First-principles data

Compound, Case, Method, Remark, "Energy of the transition state less that on the clean surface, both relative to the gas [eV]"
reaction Si3H8* → SiH3SiH2* + SiH3* on the Co/Si termination of CoSi(100) precovered by Cp at 1.9 per nm², 1.56 nm² of surface per periodic cell, r2SCAN+rVV10//rev-vdW-DF2, the same calculation in rev-vdW-DF2 missed its lab check on clean surfaces' barriers; the slab's lower magnetic state isn't used; the clean surface's cell may differ in width, 0.40
splitting of adsorbed TaBr5 into adsorbed TaBr4 and one bromine adatom on Si-terminated TaSi2(10-12) with silicon predeposited at an areal density of 11.8 atoms/nm², 1.53 nm² of surface per periodic cell, r2SCAN+rVV10//rev-vdW-DF2, the same calculation in rev-vdW-DF2 missed its lab check on clean surfaces' barriers; the clean surface was searched harder than the layer, 0.44
reaction ScCp2Cl* → Sc(cyclo[CCHCHCHCH])CpCl* + H* on Al/Sc-terminated Al3Sc(111) precovered with 6.9 Cl per nm², 2.03 nm² of surface per periodic cell, RPBE//rev-vdW-DF2, -, 1.55
cleavage of TaF5* into TaF4* + F* on an Al3Ta(110) slab terminated by Al and pre-covered by 7.2 CH3 per nm², 1.4 nm² of surface per periodic cell, r2SCAN+rVV10//rev-vdW-DF2, the same calculation in rev-vdW-DF2 missed its lab check on clean surfaces' barriers; the layer has a lower arrangement that the search missed; the saddle has no imaginary mode on a rigid slab; the layer rearranges into a lower form than its reference, 1.42